1. Al(CH₃CH(CH₂)CH₃)F₂ on the Al-terminated Al₃Ta(110) surface: rev-vdW-DF2 ZPE change on adsorption -0.01 eV, net Bader charge of the adsorbate -0.92 e, ΔWF on adsorption, 1.4 nm² per adsorbate 0.00 eV, highest-frequency harmonic mode of the adsorbate 2999 cm⁻¹